DFT results

- Si(100)-(2×1) with H-Si-Si-H surface dimers, reaction Si-H* + Zr(NMe2)4 → Si-Zr(NMe2)3* + HNMe2 (ligand exchange on a hydrogen-ended surface), in-plane supercell area 1.18 nm²: transition-state theory on rev-vdW-DF2//r2SCAN+rVV10 (remark: not checked against measurements) log10[k(100 °C)/s⁻¹], starting from the adsorbed state 6.2, log10[k(200 °C)/s⁻¹], starting from the adsorbed state 7.5, log10[k(300 °C)/s⁻¹], starting from the adsorbed state 8.3, log10[k(400 °C)/s⁻¹], starting from the adsorbed state 8.8
- unpassivated TiN(100) surface, reaction HfCl4 → HfCl3* + Cl* (dissociative adsorption), in-plane supercell area 1.16 nm²: transition-state theory on RPBE//r2SCAN+rVV10 (remark: r2SCAN+rVV10 missed its lab check on barriers; its electronic state is in doubt) log10[k(100 °C)/s⁻¹], starting from the adsorbed state -5.8, log10[k(200 °C)/s⁻¹], starting from the adsorbed state -1.8, log10[k(300 °C)/s⁻¹], starting from the adsorbed state 0.9, log10[k(400 °C)/s⁻¹], starting from the adsorbed state 2.8
- otherwise H-passivated 4H-SiC(0001) surface with bilayer-high steps, reaction SiH3* + H* → SiH2* + H2(g) (elimination from an adsorbed fragment; the group's H leaves with the other site's H, and its Si atom bonds to that site) at two neighbouring atoms of a step's edge (C-SiH3 and C-H), in-plane supercell area 2.62 nm²: transition-state theory on RPBE//r2SCAN+rVV10 (remark: not checked against measurements) log10 of the rate coefficient in s⁻¹ for crossing the barrier from the path's starting point at 1100 °C 2.1, log10 of the rate coefficient in s⁻¹ for crossing the barrier from the path's starting point at 1350 °C 3.9, log10 of the rate coefficient in s⁻¹ for crossing the barrier from the path's starting point at 1600 °C 5.3
- otherwise clean Si$_{0.5}$Ge$_{0.5}$(001)-(2×1) coherently strained to Si (−2.0% strain), reaction H* + H* → H2(g) (recombinative desorption) at the two atoms of one dimer (Si-H and Ge-H), in-plane supercell area 2.36 nm²: transition-state theory on RPBE//r2SCAN+rVV10 (remark: r2SCAN+rVV10 missed its lab check on barriers; a higher saddle may lie on the way; one random arrangement of the alloy; other bonds change too; the reference surface relaxed to a lower form; the surface rearranged as it relaxed) log10 of the rate constant in s⁻¹ at 400 °C 0.1, log10 of the rate constant in s⁻¹ at 600 °C 3.2, log10 of the rate constant in s⁻¹ at 800 °C 5.2, log10 of the rate constant in s⁻¹ at 1000 °C 6.5